Computed values

* a-SiO2 with a surface OH coverage of 4.1 per nm², Mo(CO)6 adsorbed on a full inhibitor layer of methanesulfonic acid (bound by MeSO3H + OH* → CH3SO3* + H2O; 3.4 per nm²), simulation cell cross-section 1.45 nm²: transition-state theory on ωB97M-V//r2SCAN+rVV10 (remark: not checked against measurements; one patch of a glass that a learned potential made; the slab has a lower form; with estimated vibrations) Arrhenius activation energy for molecular desorption (250 °C) 0.56 eV, 150 °C rate constant for desorption as the intact molecule, as log10(k/s⁻¹) 9.7, 250 °C rate constant for desorption as the intact molecule, as log10(k/s⁻¹) 11.0, 350 °C rate constant for desorption as the intact molecule, as log10(k/s⁻¹) 11.8